Simulation summary

Q: What does r²SCAN give for YRh3Ge2 (P6/mmm) (remark: metallic, and in good metals electrons carry most of the heat)?
A: The Pugh ratio (K/G) is 1.83, the compressional wave velocity is 5.79 km/s, the speed of sound (transverse waves) is 3.25 km/s, the mean sound speed is 3.62 km/s, the ΘD is 421 K and the lower limit of lattice thermal conductivity is 1.0 W/m·K.

Task: estimate the r²SCAN result for BaMgP2O7 (P21/c).
Answer: Pugh ratio (K/G) 1.85, compressional wave velocity 5.43 km/s, speed of sound (transverse waves) 3.05 km/s, mean sound speed 3.39 km/s, ΘD 423 K and lower limit of lattice thermal conductivity 1.1 W/m·K

Task: estimate the r²SCAN result for TiTa5W6 (Immm) (remark: metallic, and in good metals electrons carry most of the heat).
Answer: Pugh ratio (K/G) 3.50, compressional wave velocity 4.47 km/s, speed of sound (transverse waves) 2.03 km/s, mean sound speed 2.29 km/s, ΘD 267 K and lower limit of lattice thermal conductivity 0.73 W/m·K

Task: estimate the r²SCAN result for MgHfPd2Sb2 (I-42d).
Answer: Pugh ratio (K/G) 2.29, compressional wave velocity 4.47 km/s, speed of sound (transverse waves) 2.35 km/s, mean sound speed 2.63 km/s, ΘD 283 K and lower limit of lattice thermal conductivity 0.67 W/m·K

Task: estimate the r²SCAN result for Sr2Sb2O7 (Imma).
Answer: Pugh ratio (K/G) 1.68, compressional wave velocity 6.75 km/s, speed of sound (transverse waves) 3.89 km/s, mean sound speed 4.32 km/s, ΘD 538 K and lower limit of lattice thermal conductivity 1.4 W/m·K

Task: estimate the r²SCAN result for Sc2W3O12 (Pbcn).
Answer: Pugh ratio (K/G) 1.41, compressional wave velocity 3.93 km/s, speed of sound (transverse waves) 2.37 km/s, mean sound speed 2.63 km/s, ΘD 296 K and lower limit of lattice thermal conductivity 0.69 W/m·K

Q: What does r²SCAN give for YCu2ScO4 (P-3m1)?
A: The Pugh ratio (K/G) is 3.42, the compressional wave velocity is 6.27 km/s, the speed of sound (transverse waves) is 2.88 km/s, the mean sound speed is 3.24 km/s, the ΘD is 400 K and the lower limit of lattice thermal conductivity is 1.1 W/m·K.

Q: What does r2SCAN+rVV10 give for V3WSe8 (Cm)?
A: The Pugh ratio (K/G) is 1.60, the compressional wave velocity is 3.55 km/s, the speed of sound (transverse waves) is 2.07 km/s, the mean sound speed is 2.29 km/s, the ΘD is 250 K and the lower limit of lattice thermal conductivity is 0.57 W/m·K.

Q: What does r²SCAN give for La2ScAl3 (R-3m) (remark: metallic, and in good metals electrons carry most of the heat)?
A: The Pugh ratio (K/G) is 1.33, the compressional wave velocity is 5.16 km/s, the speed of sound (transverse waves) is 3.16 km/s, the mean sound speed is 3.49 km/s, the ΘD is 358 K and the lower limit of lattice thermal conductivity is 0.76 W/m·K.

Task: estimate the r²SCAN result for Co2RhSe4 (P-1) (remark: metallic, and in good metals electrons carry most of the heat).
Answer: Pugh ratio (K/G) 1.77, compressional wave velocity 4.65 km/s, speed of sound (transverse waves) 2.64 km/s, mean sound speed 2.93 km/s, ΘD 336 K and lower limit of lattice thermal conductivity 0.82 W/m·K

Q: What does r2SCAN+rVV10 give for C13H10N2O4 (P-1)?
A: The Pugh ratio (K/G) is 2.33, the compressional wave velocity is 3.59 km/s, the speed of sound (transverse waves) is 1.87 km/s, the mean sound speed is 2.10 km/s, the ΘD is 296 K and the lower limit of lattice thermal conductivity is 0.92 W/m·K.

Q: What does r²SCAN give for V12MoGe3 (Pmmm) (remark: metallic, and in good metals electrons carry most of the heat)?
A: The Pugh ratio (K/G) is 2.38, the compressional wave velocity is 6.59 km/s, the speed of sound (transverse waves) is 3.42 km/s, the mean sound speed is 3.83 km/s, the ΘD is 480 K and the lower limit of lattice thermal conductivity is 1.3 W/m·K.